{"compound": "InPoSi", "space_group": "R3̄m", "method": "r2SCAN+rVV10", "DOS effective mass md* of the conduction band [m0]": 0.17, "effective DOS Nc (T = 300 K) [per cm³]": 1.7e+18, "energy distance from the lowest conduction band to the next [eV]": 0.84, "effective mass (holes) [m0]": 0.33, "hole density-of-states effective mass [m0]": 0.77, "effective density of states in the valence band at 300 K [per cm³]": 1.7e+19}
{"compound": "Zr4Co4Ge7", "space_group": "I4/mmm", "method": "r2SCAN", "remark": "metallic, and in good metals electrons carry most of the heat", "ratio of bulk modulus to shear modulus": 1.53, "longitudinal wave velocity [km s⁻¹]": 5.93, "shear wave velocity [km s⁻¹]": 3.51, "Debye sound velocity vD [km s⁻¹]": 3.88, "Debye temperature TD [K]": 467, "lower limit of lattice thermal conductivity [W/(m·K)]": 1.2}
{"compound": "ThOs2", "space_group": "Fd-3m", "method": "r2SCAN", "ε2 at 0.5 eV excluding the intraband (Drude) term": 124, "ε2 at 0.75 eV excluding the intraband (Drude) term": 92, "ε2 at 1 eV excluding the intraband (Drude) term": 80, "ε2 at 1.25 eV excluding the intraband (Drude) term": 63, "ε2 at 1.5 eV excluding the intraband (Drude) term": 52, "ε2 at 2 eV excluding the intraband (Drude) term": 20}
{"compound": "strontium nickel protactinium oxide (Sr₂NiPaO₆)", "space_group": "C2/m", "method": "r2SCAN+U", "calculated band gap Eg [eV]": 0.3}
{"compound": "calcium platinum silicide (Ca₂Pt₈Si)", "space_group": "Amm2", "method": "r2SCAN", "unscreened Drude plasma frequency ħω_p [eV]": 3.65, "minimum unscreened plasma energy over polarizations [eV]": 3.03, "plasmonic FOM (−Re ε/Im ε) at 633 nm": 0.33, "solar absorptance of an opaque sample [%]": 36, "visible light transmittance of a 10 nm film [%]": 21, "width of the hyperbolic frequency range [eV]": 0.00}
{"compound": "Ca3Au4P2", "space_group": "C2/m", "method": "r2SCAN", "450 nm reflectance [%]": 46, "550 nm reflectance [%]": 49, "633 nm reflectance [%]": 47, "650 nm reflectance [%]": 46}
{"compound": "hafnium palladium antimonide (Hf₃Pd₄Sb₄)", "space_group": "Pm", "method": "r2SCAN", "Hf 5d partial density of states at the Fermi level per eV per Hf atom": 0.25, "Pd 4d partial density of states at the Fermi level per eV per Pd atom": 0.071, "Sb 5s partial density of states at the Fermi level per eV per Sb atom": 0.008, "Sb 5p partial density of states at the Fermi level per eV per Sb atom": 0.084}
{"compound": "V₃FeRu₄ intermetallic", "space_group": "R3̄m", "method": "r2SCAN", "saturation magnetization [T]": 0.32, "Fermi-level spin polarization [%]": -86}